CdMnTe2 (space group P-3m1) / DFT (LDA) (remark: doubtful) / DOS near EF (about ±0.2 eV): 0.679 states/eV per atom
Hf5C3Si2 (space group C2/m), at 3 GPa / DFT (r2SCAN) / DOS near EF (about ±0.2 eV): 0.244 states/eV per atom